Calculations on TlGaSSe (No. 186) with PET-MAD-S 1.6+D3(BJ) (machine-learned potential) (remark: without LO-TO splitting) yield a top zone-centre optical mode of 291 cm^-1.

With GFN1-xTB (tight binding), we obtain for cubic TiS2 (+4.5% shear strain between [110] and [001]) (remark: without LO-TO splitting) a top zone-centre optical mode of 341 cm^-1.